First-principles data

formula; symmetry; case; functional; remark; electron effective mass [m_e]
MgSnP₂O₈; C2/m; (010) biaxial strain, ε = -0.5%; r²SCAN; -; 0.57
BeSnPAs; Cc; -; r²SCAN; -; 0.32
C5H3I2N; Fmm2; -; r2SCAN+D3(BJ); -; 0.87
AgNCO; Cm; -; HSE; -; 0.93
BeCdSiO4; I-4; -; PBEsol+D3(BJ); -; 0.42
B₂SbAs; Cm; uniaxial strain ε = +2% along [100]; r²SCAN; -; 0.29
C20H8N2S4; P21; at 1.5 GPa; HSE12; -; 7.11
rocksaline MgWN₂; -; -; GGA-PBEsol; doubtful; 0.46
Al₃In₂P₂Sb₃; Cm; using the Al₃In₂As₂Sb₃ cell parameters; r²SCAN; -; 0.09
Hf2SnS4Se2; P3m1; at 2 GPa; OFR2; -; 0.48
Ba₂MoWO₈; I4̄; -; HSE; doubtful; 1.75
germanium ditelluride; P4₁2₁2; -; PBEsol+D3(BJ); -; 0.55